r²SCAN ΔSCF on r²SCAN+rVV10 geometries run on a-InGaZnO4 (6.9 OH/nm²), surface Ga atom (bonded to 5 O; 4.4 Å below the adsorbate-free surface's top heavy atom) beside intact adsorbed SiHCl3, areal coverage of 0.86 per square nanometer (remark: its lab check passed, but had no case like this; one small patch, and a learned potential made the glass; the surface is metastable, as it has a lower form; its calibration, in a metal, may not carry over; at best metastable, as a reacted form is lower; a bond of the surface opens) finished: Ga 2p3/2 binding energy (referenced to the vacuum level of the adsorbate-free surface, calibrated to one measured line) = 1121.83 eV